First-principles data

Calculations on Chevrel phase YbMo₆Se₈ with hybrid DFT (HSE06) yield a size of the largest magnetic moment inside any molybdenum atomic sphere of 0.16 μB. Calculations on orthorhombic LiCuPaTe₃ (space group No. 63) with r2SCAN+rVV10 yield an electron effective mass along [100] of 3.2 m₀ and an electron effective mass along the c axis of 9.4 m₀.